Computed values

Ba<sub>2</sub>CaMgN<sub>8</sub> (C2, #5) was studied in TPSS (remark: doubtful: it includes the strain energy of another functional's geometry), where its mixing energy relative to BaCaN<sub>4</sub> and BaMgN<sub>4</sub> in the C2 structure equals 29.67 meV/atom.